Simulation summary

formula  symmetry  case  functional  V/N [Å^3/atom]
ordered PbS0.8Se0.2  No. 166  uniaxially strained by -0.8% along [1-100]  MACE-MPA-0 (machine-learned potential)  27.8
FeO3V  No. 161  (0001)-plane biaxial strain: -1.5%  SevenNet-l3i5 (machine-learned potential)  10.4